Computed values

Compound & Symmetry & Case & Method & Surface energy γ [J m⁻²] \\
\hline
Ti3Ni3Ge2Si & P-62m & (10-10) surface, 5.3 Å film & DFT (PBEsol) & 2.55 \\